Simulation summary

Within r²SCAN, Mn5Pt (P-62m) is found to have a bulk elastic modulus of 308 GPa.

Within SevenNet-0 (machine-learned potential), Cu7Sn (Fm-3m) is found to have a bulk elastic modulus of 114 GPa.

Cl4In2RbTl (P2/m) was studied in PET-OMat-S (machine-learned potential), where its bulk elastic modulus equals 17 GPa.

CoNi2Pt2Rh (Cm) was studied in MACE-MPA-0 (machine-learned potential), where its bulk elastic modulus equals 219 GPa.